First-principles data

r2SCAN, from the Fermi surface gives LaAl4 (I4/mmm) an average unscreened plasma frequency of 5.03 eV.

hybrid DFT (HSE06) gives triclinic Gd16VSi7O40 (P1) a calculated E_gap with SO coupling of 3.06 eV.

DFT (r2SCAN) predicts that the (10-11) surface plane of hexagonal Ta36InSi17C18 (P-6m2) has a γ_surf of 2.29 J/m².

r2SCAN+rVV10 gives the (103) surface plane of tetragonal actinium silicide (AcSi2) (I41/amd) a γ_surf of 0.94 J/m².